Crystal	Symmetry	System	Functional	Energy difference ΔE with respect to the unstrained lattice [meV atom⁻¹]	Average in-plane normal stress (+ tensile, − compressive) [GPa]
BaPCl	Cc, monoclinic	-3% biaxial strain parallel to (001), zero out-of-plane strain	GGA-PBEsol	13.99	-2.615